Computed values

compound, system, method, remark, thermochemical threshold at 0 K [eV]
dissociative ionization of gaseous Se(NCO)2 to Se(NCO)⁺ + NCO + 2e⁻ by electron impact, -, r2SCAN-D4//ωB97X-D3(BJ), not checked against measurements, 11.33
the gas-phase dissociative ionization e⁻ + SiH3(NEt2) → SiH3⁺ + NEt2 + 2 e⁻, -, r2SCAN-D4//ωB97X-D3(BJ), not checked against measurements, 11.72
gas-phase ion-pair formation e⁻ + InMe(NH2) → In(NH2)⁺ + CH3⁻ + e⁻, -, PBE0-D3(BJ)//ωB97X-D3(BJ), not checked against measurements, 8.70
the gas-phase dissociative electron attachment e⁻ + Si(NH2)2 → Si(NH2) + NH2⁻, -, PBE0-D3(BJ)//ωB97X-D3(BJ), not checked against measurements, 3.59
gas-phase dissociative ionization e⁻ + P(NMe2)3 → P(NMe2)2⁺ + NMe2 + 2 e⁻, -, PBE0-D3(BJ)//ωB97X-D3(BJ), not checked against measurements, 8.33
the gas-phase dissociative electron attachment e⁻ + P2 → P⁻ + P, parent molecule: diphosphorus, r2SCAN-D4//ωB97X-D3(BJ), not checked against measurements, 4.06
the gas-phase ion-pair formation e⁻ + GaHMeCl → GaHCl⁺ + CH3⁻ + e⁻, -, CCSD(T)//ωB97X-D3(BJ), not checked against measurements, 10.71
gas-phase ion-pair formation e⁻ + InMeBr → InBr⁺ + CH3⁻ + e⁻, -, r2SCAN-D4//ωB97X-D3(BJ), not checked against measurements, 9.89
dissociative ionization of gaseous Cu(NH2) to Cu + NH2⁺ + 2 e⁻ by electron impact, -, CCSD(T)//ωB97X-D3(BJ), not checked against measurements, 13.78
the gas-phase dissociative electron attachment e⁻ + Co(CO)(NO)(N2) → Co(CO)(NO)⁻ + N2, -, B2GP-PLYP-D3(BJ)//ωB97X-D3(BJ), not checked against measurements, -0.69
the gas-phase dissociative ionization e⁻ + YH2 → YH + H⁺ + 2 e⁻, -, r2SCAN-D4//ωB97X-D3(BJ), not checked against measurements, 16.59
the gas-phase dissociative electron attachment e⁻ + BH2(AsH3) → BH(AsH3)⁻ (rearranged) + H, -, ωB97M-V//ωB97X-D3(BJ), not checked against measurements; the neutral has a lower form, 0.46
the gas-phase dissociative ionization e⁻ + SiF3(OEt) → SiF2(OEt) + F⁺ + 2 e⁻, -, B2GP-PLYP-D3(BJ)//ωB97X-D3(BJ), not checked against measurements, 24.34
the gas-phase dissociative electron attachment e⁻ + Ni(OH)(acac) → Ni(acac)⁻ + OH, acac: acetylacetonato, B2GP-PLYP-D3(BJ)//ωB97X-D3(BJ), not checked against measurements, 2.81
electron-impact ion-pair formation from gas-phase SiCl2I giving SiClI⁺ and Cl⁻, -, PBE0-D3(BJ)//ωB97X-D3(BJ), not checked against measurements, 8.49
the gas-phase dissociative electron attachment e⁻ + WO(OH)2 → WO(OH)⁻ + OH, -, PBE0-D3(BJ)//ωB97X-D3(BJ), not checked against measurements; a ground state's spin is unsure, 3.83